Calculated properties

When the gas-phase reaction Ti(OMe)3(OiPr) → Ti(OH)(OMe)3 + propene is calculated with CCSD(T)//PBE0-D3(BJ) (remark: not checked against measurements), the single-step enthalpy barrier at 298 K is 249.6 kJ mol⁻¹.
When the silyl-transfer reaction ZrCl4 + SiH2Cl2 → Zr(SiHCl2)Cl3 + HCl in the gas phase is calculated with CCSD(T)//ωB97X-D3(BJ) (remark: not checked against measurements), the reaction enthalpy ΔHr (298 K) is 190.2 kJ mol⁻¹.